With RPBE, we obtain for Os on Al's site in Os2Al3 (I4/mmm) (the 4e Al site) (remark: it's magnetic in only some functionals) a local magnetic moment of the Os defect atom along the cell's of 0.00 μB.